crystal & system & method & remark & median of E_site − E_min over the other sites [eV] \\
\hline
excess boron atom in a-Ti60Ni40 & average over simulation cells & r2SCAN on a learned potential's geometries & a learned potential made the glass; too high, as those sites weren't relaxed in DFT & 1.26 \\